DFT results

Calculations on NH3 on a (2×2)-O overlayer at fcc hollows on Ir(111), θ_O = 1/4 ML (0.98 intact molecules per nm²) with rev-vdW-DF2 yield a shortest bond from adsorbate N to surface Ir of 2.14 Å.